First-principles data

## reaction Rh(CH2CHCHCH2)(Cp)* → Rh(Cp)* + CH2CHCHCH2* on Rh(211) precovered with 7.9 O per nm², 1.78 nm² cell
RPBE//rev-vdW-DF2 results
remark: the surface itself rearranges; the layer rearranges into a higher form than its reference, and a lower one may exist; only an estimate, as no saddle converged; it binds differently on the clean surface
TS energy shift, covered minus clean surface, gas-referenced: 2.16 eV

## CH$_{3}$OH* dissociation to CH$_{3}$O* and H* on the Ru(10-15) surface with 1.8 preadsorbed EtCp ligands per nm², 1.69 nm² cell
rev-vdW-DF2 results
remark: this method missed its lab check on clean surfaces' barriers; the clean surface's cell may differ in width
TS energy shift, covered minus clean surface, gas-referenced: 0.34 eV

## decomposition of surface-bound Ir(CH$_{2}$CHCH$_{2}$)$_{3}$ to surface-bound Ir(CH$_{2}$CHCH$_{2}$)$_{2}$(CH$_{2}$CCH$_{2}$) and H on Ir(111) with 5.6 coadsorbed NH per nm², 1.61 nm² cell
r²SCAN+rVV10//rev-vdW-DF2 results
remark: the same calculation in rev-vdW-DF2 missed its lab check on clean surfaces' barriers; the layer has a lower arrangement that the search missed; the search may have missed a lower arrangement of the layer; it binds differently on the clean surface
TS energy shift, covered minus clean surface, gas-referenced: 1.22 eV

## the reaction SiHCl3* → SiCl3* + H* on Ni/Si-terminated NiSi(111) precovered with 1.9 (Cp) per nm², 1.54 nm² cell
RPBE//rev-vdW-DF2 results
remark: the saddle is mainly another motion than the bond's breaking; the clean surface's cell may differ in width
TS energy shift, covered minus clean surface, gas-referenced: -0.11 eV

## SiH$_{4}$* decomposition to SiH$_{3}$* and H* on the (321) face of molybdenum carrying 1.8 acetylacetonate groups per square nanometer, 1.67 nm² cell, acac: acetylacetonate
rev-vdW-DF2 results
remark: this method missed its lab check on clean surfaces' barriers; the layer has a lower arrangement that the search missed; the clean surface's value is doubtful; the clean surface's cell may differ in width
TS energy shift, covered minus clean surface, gas-referenced: 0.52 eV